Calculated properties

1. triclinic C7H4AsF7N4S3 [P-1, no. 2]: r2SCAN+rVV10 shifted to the HSE06 gap refractive index in the long-wavelength limit 1.93, ε_∞ 3.71, refractive index at a wavelength of 589 nm 2.09, optical birefringence (λ → ∞) 0.661, birefringence at 589 nm 0.904, absorption threshold for vertical transitions at α = 1 μm⁻¹ 2.64 eV